Simulation summary

According to PBE0-D3(BJ)//ωB97X-D3(BJ), the gas-phase abstraction SiH(N(CH3)2)3 + CH3 → Si(N(CH3)2)3 + CH4 has a reaction enthalpy at 298 K of -51.7 kJ/mol.